{"compound": "LuB", "space_group": "P2₁/m", "method": "r²SCAN", "density of states within about 0.4 eV of the Fermi energy [states/eV per atom]": 0.535, "frequency of the highest optical mode at Γ in the computed cell [1/cm]": 940.7}
{"compound": "ZrAuGa", "space_group": "P-6m2", "method": "r²SCAN", "density of states within about 0.4 eV of the Fermi energy [states/eV per atom]": 0.308}
{"compound": "Mg4PtAu3Sb4", "space_group": "P-43m", "method": "LDA", "remark": "doubtful", "density of states within about 0.4 eV of the Fermi energy [states/eV per atom]": 0.172}
{"compound": "TiZrBi", "space_group": "I4/mmm", "method": "HSEsol", "density of states within about 0.4 eV of the Fermi energy [states/eV per atom]": 0.686}